First-principles data

When mobile holes (h⁺) in SrGaAlS4 (#125) is calculated with HSE06 + spin-orbit coupling, the Seebeck coefficient S at T = 900 K and doping concentration 1e+18 cm⁻³ is 753 μV/K, the Seebeck coefficient S at T = 900 K and doping concentration 1e+19 cm⁻³ is 555 μV/K, the Seebeck coefficient S at T = 900 K and doping concentration 1e+20 cm⁻³ is 357 μV/K and the Seebeck coefficient S at T = 900 K and doping concentration 1e+21 cm⁻³ is 163 μV/K.
We ran r²SCAN+rVV10 on Cu3Mg(OH)6Cl2 (P-3m1) (at 300 K) and found that its median group velocity v_g of the heat carriers in the most thermally resistive direction is 1.9 km/s and its median lifetime of heat-carrying phonons along the direction of lowest thermal conductivity is 12 ps.